Calculated properties

| Formula | Space group | Functional | Result |
|---|---|---|---|
| intermetallic CaPd3Ga2 | P6/mmm, no. 191 | r2SCAN meta-GGA | NN Pd–Ga separation 2.54 angstrom; NN Ca–Ga separation 3.23 angstrom |
| thallium lanthanum uranium selenide Tl3La2USe6 | C2/m, no. 12 | r2SCAN+rVV10 | NN U–Se separation 2.95 angstrom; NN La–Se separation 3.01 angstrom; NN Tl–Se separation 3.31 angstrom |
| Ti2WNi | P4/mmm | r2SCAN meta-GGA | NN Ti–Ni separation 2.66 angstrom; NN Ti–W separation 2.69 angstrom |
| Ca6Ga2Bi | Immm | r2SCAN meta-GGA | closest Ga–Ga contact distance 2.54 angstrom; NN Ca–Ga separation 3.04 angstrom; NN Ca–Bi separation 3.31 angstrom |
| calcium iron aluminum boride CaFe2Al2B | P4/mmm, no. 123 | r2SCAN meta-GGA | NN Fe–B separation 2.01 angstrom; NN Fe–Al separation 2.47 angstrom; NN Ca–B separation 2.82 angstrom |
| B2N3Ni2Y3 | I4/mmm, no. 139 | r2SCAN meta-GGA | NN B–N separation 1.46 angstrom; NN Ni–B separation 2.11 angstrom; NN Y–N separation 2.34 angstrom |
| cesium iridium sulfide Cs2IrS2 | Immm, no. 71 | r2SCAN+rVV10 | NN Ir–S separation 2.35 angstrom; NN Cs–S separation 3.49 angstrom |
| intermetallic La2PdGa8 | P4/mmm, no. 123 | r2SCAN meta-GGA | NN Pd–Ga separation 2.60 angstrom; closest Ga–Ga contact distance 2.70 angstrom; NN La–Ga separation 3.10 angstrom |